First-principles data

InNi4Pr (F-43m, #216), H_i defect
functional: r²SCAN
remark: 4f moments left out
binding energy of one added H atom: 0.41 eV
volume that one added H atom takes up: 4.3 Å³
change of the cell's net moment with one H atom added: 0.00 μB

Al4CoTc (F222, #22), H_i defect
functional: r²SCAN
binding energy of one added H atom: -0.93 eV
volume that one added H atom takes up: 3.7 Å³
change of the cell's net moment with one H atom added: 1 μB